Calculated properties

clean W(110), reaction Mo(NtBu)2(NMe2)2 → Mo(NtBu)(NMe2)2* + NtBu* (Mo(NtBu)2(NMe2)2 = bis(tert-butylimido)bis(dimethylamido)molybdenum) at a full inhibitor layer of aniline (bound by aniline → C6H6N* + ½ H2; 2.7 per nm²), less one molecule per cell,, 10 Pa gas pressure, 1.48 nm² cell by transition-state theory on rev-vdW-DF2//r2SCAN+rVV10 (remark: not checked against measurements; from a constrained structure, not a true saddle; with estimated vibrations) → lg(k/s⁻¹) for the reaction starting from the adsorbed state, 250 °C -13.8
clean Cu(111), reaction HfCl4 → HfCl3* + Cl* at a full inhibitor layer of ethanol (bound by EtOH → C2H5O* + ½ H2; 4.7 per nm²), 10 Pa gas pressure, 1.48 nm² cell by transition-state theory on r2SCAN+rVV10 (remark: not checked against measurements; an inhibitor lifts off the surface, over an unknown barrier; from a constrained structure, not a true saddle; includes a rearrangement of the surface; the inhibitors move aside, over an unknown barrier; the top may be a constrained point on the way into the layer; with estimated vibrations) → log10 of the net rate per site in s⁻¹ at 150 °C, for this reaction in the absence of competing ones 0.5, log10 of the net rate per site in s⁻¹ at 250 °C, for this reaction in the absence of competing ones 0.5, log10 of the net rate per site in s⁻¹ at 350 °C, for this reaction in the absence of competing ones 0.5
clean (100) surface of TiN, bis(ethylcyclopentadienyl)ruthenium adsorbed on a full inhibitor layer of benzaldehyde (bound by benzaldehyde → benzaldehyde*; 2.2 per nm²), 10 Pa gas pressure, 1.78 nm² cell by transition-state theory on optB88-vdW//r2SCAN+rVV10 (remark: not checked against measurements; with estimated vibrations) → log10 of the equilibrium site occupancy (fraction of sites) by the intact molecule at 250 °C, neglecting reactions -5.0
non-crystalline HfO₂ with 6.7 surface OH groups per square nanometer, reaction [C6H6N]* + GaMe3 → Me* + [C6H6N]GaMe2 (GaMe3 = trimethylgallium) at a full inhibitor layer of aniline (bound by aniline + OH* → C6H6N* + H2O; 4.2 per nm²), 10 Pa gas pressure, 1.19 nm² cell by transition-state theory on optB88-vdW//r2SCAN+rVV10 (remark: not checked against measurements; from a constrained structure, not a true saddle; one patch of a glass that a learned potential made; with estimated vibrations) → log10 of the net rate per site in s⁻¹ at 150 °C, for this reaction in the absence of competing ones -18.5, log10 of the net rate per site in s⁻¹ at 250 °C, for this reaction in the absence of competing ones -15.8, log10 of the net rate per site in s⁻¹ at 350 °C, for this reaction in the absence of competing ones -13.8
amorphous SiO₂ at 4.1 OH·nm⁻² bearing the O-Co(C₅H₅)* species left when Cp2Co reacts with O-H* and gives off C5H6, reaction Co(C5H5)* + H2 → CoH* + CpH, 10 Pa gas pressure, 1.45 nm² cell by transition-state theory on rev-vdW-DF2//r2SCAN+rVV10 (remark: not checked against measurements; a spin crossing wasn't calculated; one patch of a glass that a learned potential made; the precursor's own reaction is doubtful; the slab has a lower form) → activation energy of the reaction from the adsorbed state, from the local Arrhenius slope at 250 °C 0.67 eV, lg(k/s⁻¹) for the reaction starting from the adsorbed state, 250 °C 5.7, common logarithm of the rate coefficient for the reverse process (per second) at 250 °C 12.5, log10 of the one-way (forward) rate per site in s⁻¹ at 250 °C, with no reverse reaction 2.6
bare TiSi₂(001) in the C54 phase, reaction C2H5O* + H2 → EtOH + H* at a full inhibitor layer of ethanol (bound by EtOH → C2H5O* + H*; 5.1 per nm²), 10 Pa gas pressure, 1.57 nm² cell by transition-state theory on optB88-vdW//r2SCAN+rVV10 (remark: r2SCAN+rVV10 missed its lab check on layers' densities and losses; other bonds change too; the loss may only thin the layer; the reference surface relaxed to a lower form; the slab has a lower form; the surface rearranged as it relaxed) → log10 of the net rate per site in s⁻¹ at 150 °C, for this reaction in the absence of competing ones -13.5, log10 of the net rate per site in s⁻¹ at 250 °C, for this reaction in the absence of competing ones -9.6, log10 of the net rate per site in s⁻¹ at 350 °C, for this reaction in the absence of competing ones -7.0, log10 of the net rate per site in s⁻¹ at 450 °C, for this reaction in the absence of competing ones -5.2
W native oxide, modeled as a-WO₃ with 4.1 OH/nm², HfCl4 adsorbed on a full inhibitor layer of butylphosphonic acid (bound by BuPO3H2 + OH* → PC4H10O3* + H2O; 1.4 per nm²), 1.46 nm² supercell by optB88-vdW//r2SCAN+rVV10 (remark: not checked against measurements; one patch of a glass that a learned potential made; the adsorbed precursor has a lower state, perhaps behind a barrier) → E_ads of the molecule (negative = bound) -1.23 eV
Ru(0001), with a quarter layer of O in hcp hollows (2×2), reaction HfCl4 → HfCl3* + Cl* at a full inhibitor layer of aniline (bound by aniline → C6H6N* + ½ H2; 4.0 per nm²), less one molecule per cell,, 1.76 nm² cell, gas at 10 Pa by transition-state theory on optB88-vdW//r2SCAN+rVV10 (remark: not checked against measurements; from a constrained structure, not a true saddle; with estimated vibrations) → activation energy of the reaction from the adsorbed state, from the local Arrhenius slope at 250 °C 0.23 eV, lg(k/s⁻¹) for the reaction starting from the adsorbed state, 250 °C 10.9, common logarithm of the rate coefficient for the reverse process (per second) at 250 °C 8.0, log10 of the reaction probability at 250 °C 0.0